Computed values

non-crystalline In–Ga–Zn oxide with [In]:[Ga]:[Zn] = 5:1:6, O atom (bonded to 3 In and 1 Zn; 3.96 Å from the defect) at interstitial H (charge +1; as a hydroxyl; nearest metals Zn at 2.2 Å, In at 2.5 Å, Zn at 2.5 Å, In at 2.5 Å and In at 2.6 Å) / r2SCAN (remark: not checked against measurements; a learned potential made the glass; without the cell's charged background, about 0.2 eV higher per unit of positive charge; with the core hole its sign may differ) / initial-state chemical shift of the O 1s binding energy from its mean in the defect-free film: 0.14 eV / ΔE$_B$(O 1s, initial state) with respect to the same site in the defect-free cell: -0.01 eV
non-crystalline In–Ga–Zn oxide with [In]:[Ga]:[Zn] = 3:2:1, O atom (bonded to 2 In and 2 Ga; 3.97 Å from the defect) at interstitial H (charge -1; as a hydroxyl; nearest metals In at 2.5 Å, In at 2.6 Å, Ga at 2.6 Å, In at 2.6 Å and In at 2.8 Å) / r2SCAN (remark: not checked against measurements; a learned potential made the glass; it may ionize in a larger cell; metals trap two of the electrons, and in HSE06 such forms are almost never as stable as charge +1; without the cell's charged background, about 0.2 eV higher per unit of positive charge; with the core hole its sign may differ) / initial-state chemical shift of the O 1s binding energy from its mean in the defect-free film: 0.39 eV / ΔE$_B$(O 1s, initial state) with respect to the same site in the defect-free cell: 0.10 eV
amorphous In-Ga-Zn oxide (In:Ga:Zn = 1:4:1), O atom (bonded to 1 In and 2 Ga; 3.41 Å from the defect) at interstitial H (charge -1; as H on metal; nearest metals Zn at 1.8 Å, In at 1.9 Å, Ga at 2.9 Å, Zn at 2.9 Å and In at 3.1 Å) / r2SCAN (remark: not checked against measurements; a learned potential made the glass; usually not the lowest form at this charge; without the cell's charged background, about 0.2 eV higher per unit of positive charge; with the core hole its sign may differ) / initial-state chemical shift of the O 1s binding energy from its mean in the defect-free film: -0.02 eV / ΔE$_B$(O 1s, initial state) with respect to the same site in the defect-free cell: -0.17 eV
a-In-Ga-O (cation ratio In:Ga = 1:2), O atom (bonded to 1 In and 2 Ga; 3.80 Å from the defect) at an O vacancy with one H 3.6 Å away (charge -1; as H on metal; the missing O was bonded to 1 In and 2 Ga; the metals nearest to the vacant site are In at 1.5 Å, Ga at 1.7 Å, In at 2.5 Å, Ga at 3.0 Å and Ga at 3.3 Å) / r2SCAN (remark: not checked against measurements; a learned potential made the glass; metals trap two of the electrons, and in HSE06 such forms are almost never as stable as charge +1; without the cell's charged background, about 0.2 eV higher per unit of positive charge; with the core hole its sign may differ) / initial-state chemical shift of the O 1s binding energy from its mean in the defect-free film: -0.27 eV / ΔE$_B$(O 1s, initial state) with respect to the same site in the defect-free cell: -0.44 eV